DFT results

* Ba1 Li1 Sb1 (No. 194), (101̄3) facet: r2SCAN+rVV10 (remark: perhaps lowered by a distortion) specific surface energy 0.71 J/m²
* ordered InAs₀.₂₅P₀.₇₅ (No. 38): r2SCAN+rVV10 ΔH_f -0.35 eV/atom
* Ge1 O6 Te1 Zn1 (No. 102): hybrid DFT (HSE06) volume per atom 10.4 Å³ per atom
* Bi1 Ge1 Te3 (No. 162): HSE06+D3 theoretical VBM–CBM gap 0.29 eV
* Hg1 N1 Zr2 (No. 194), (101̄0) facet: DFT (r2SCAN) specific surface energy 1.62 J/m²
* Mn4N3 (P4/mmm): DFT (r2SCAN) mass density 6.12 g/cm3, E_hull (compound itself excluded from the hull) 17 meV/atom, atomization energy per atom 4.46 eV/atom, DOS(E_F) 0.32 per eV per atom
* Mg17Al12 (I-43m), (310) surface: DFT (r2SCAN) specific surface energy 0.83 J/m²
* Co1 Nb3 Se8 (No. 10): r2SCAN+rVV10 max. atomic moment 1.75 μB, spontaneous magnetization 0.04 T, modulus of the electron spin polarization P(E_F) 11 %, magnetic energy difference ΔE = E_other − E_FM (lowest-energy other order) 178 meV per magnetic atom